DFT results

| compound | system | theory | remark | result |
|---|---|---|---|---|
| a-Ga2O3 | Ga atom (bonded to 4 O; 3.25 Å from the defect) at interstitial H (charge +1; as a hydroxyl; nearest metals Ga at 2.4 Å, Ga at 2.5 Å, Ga at 3.0 Å, Ga at 3.1 Å and Ga at 3.2 Å) | r²SCAN | such values missed their lab check; a learned potential made the glass | gallium-71 quadrupolar coupling C_Q 11.1 MHz; EFG tensor asymmetry 0.15 |
| amorphous InGaZnO4 (cooled at 3 K/ps) | Ga atom (bonded to 4 O; 3.28 Å from the defect) at an O vacancy holding one H (charge -1; as H on metal; the missing O was bonded to 1 In, 1 Ga and 1 Zn; nearest metals Zn at 1.7 Å, In at 2.0 Å, Ga at 2.6 Å, Ga at 3.4 Å and Ga at 3.6 Å) | HSE06 on r2SCAN geometries | such values missed their lab check; a learned potential made the glass; metals trap two of the electrons, and in HSE06 such forms are almost never as stable as charge +1 | gallium-71 quadrupolar coupling C_Q 13.4 MHz |
| amorphous Ga-Zn oxide (Ga:Zn = 2:1) | Ga atom (bonded to 5 O; to 4 O without the defect; 3.29 Å from the defect) at an O vacancy (charge +2; the missing O was bonded to 2 Ga and 1 Zn; nearest metals Ga at 1.9 Å, Ga at 2.0 Å, Zn at 2.0 Å, Zn at 3.2 Å and Ga at 3.3 Å) | LAK on r2SCAN geometries | such values missed their lab check; a learned potential made the glass; includes a lasting rearrangement of the glass | gallium-71 quadrupolar coupling C_Q -10.8 MHz |
| amorphous In-Ga-Zn-O (In:Ga:Zn = 1:4:1) | Ga atom (bonded to 5 O; 3.31 Å from the defect) at interstitial H (charge -1; as a hydroxyl; nearest metals Zn at 2.7 Å, In at 2.7 Å, In at 3.1 Å, Zn at 3.2 Å and Ga at 3.3 Å) | HSE06 on r2SCAN geometries | such values missed their lab check; a learned potential made the glass; metals trap two of the electrons, and in HSE06 such forms are almost never as stable as charge +1 | gallium-71 quadrupolar coupling C_Q 9.9 MHz |
| a-GaZnO (Ga:Zn = 5:1) | Ga atom (bonded to 4 O at 1.84 to 1.89 Å) (the higher in coupling of 2 such), defect-free, quenched sample 7 | HSE06 on r2SCAN geometries | such values missed their lab check; a learned potential made the glass | gallium-71 quadrupolar coupling C_Q 15.6 MHz |
| amorphous Ga-Zn oxide (Ga:Zn = 1:1) | Ga atom (bonded to 4 O; to 5 O without the defect; 2.17 Å from the defect) at an O vacancy (charge +2; the missing O was bonded to 2 Ga and 2 Zn; nearest metals Ga at 2.2 Å, Zn at 2.4 Å, Zn at 2.5 Å, Ga at 2.6 Å and Ga at 3.2 Å) | r²SCAN | such values missed their lab check; a learned potential made the glass | gallium-71 quadrupolar coupling C_Q -10.7 MHz; EFG tensor asymmetry 0.72 |
| a-InGaO (In:Ga = 1:5) | Ga atom (bonded to 4 O; to 5 O without the defect; 3.89 Å from the defect) at an O vacancy holding two H (charge 0; as two H on metals; the missing O was bonded to 3 Ga; nearest metals Ga at 2.0 Å, Ga at 2.1 Å, Ga at 2.5 Å, Ga at 3.4 Å and In at 3.5 Å) | HSE06 on r2SCAN geometries | such values missed their lab check; a learned potential made the glass | gallium-71 quadrupolar coupling C_Q 28.5 MHz |
| amorphous In-Ga-Zn-O (In:Ga:Zn = 2:3:1) | Ga atom (bonded to 4 O and 1 H; to 4 O without the defect; 1.75 Å from the defect) at an O vacancy holding one H (charge +1; as H on metal; the missing O was bonded to 2 Ga and 1 Zn; nearest metals Ga at 1.7 Å, Zn at 2.2 Å, Ga at 2.2 Å, Zn at 2.8 Å and Ga at 3.2 Å) | LAK on r2SCAN geometries | such values missed their lab check; a learned potential made the glass; includes a lasting rearrangement of the glass | gallium-71 quadrupolar coupling C_Q -18.1 MHz |
| a-InGaO (In:Ga = 1:1) | Ga atom (bonded to 5 O; 3.80 Å from the defect) at interstitial H (charge -1; as H on metal; nearest metals Ga at 1.5 Å, Ga at 1.7 Å, Ga at 2.9 Å, In at 3.0 Å and In at 3.3 Å) | LAK on r2SCAN geometries | such values missed their lab check; a learned potential made the glass; usually not the lowest form at this charge | gallium-71 quadrupolar coupling C_Q -15.1 MHz |
| amorphous In-Ga-Zn-O (In:Ga:Zn = 3:2:1) | Ga atom (bonded to 4 O at 1.83 to 1.89 Å), defect-free, quenched sample 6 | HSE06 on r2SCAN geometries | such values missed their lab check; a learned potential made the glass | gallium-71 quadrupolar coupling C_Q -18.5 MHz |
| amorphous Ga-Zn oxide (Ga:Zn = 1:2) | Ga atom (bonded to 5 O; 3.61 Å from the defect) at interstitial H (charge -1; as a hydroxyl; nearest metals Zn at 2.4 Å, Zn at 2.6 Å, Zn at 2.6 Å, Zn at 2.6 Å and Zn at 2.7 Å) | LAK on r2SCAN geometries | such values missed their lab check; a learned potential made the glass; metals trap two of the electrons, and in HSE06 such forms are almost never as stable as charge +1; includes a lasting rearrangement of the glass | gallium-71 quadrupolar coupling C_Q -7.7 MHz |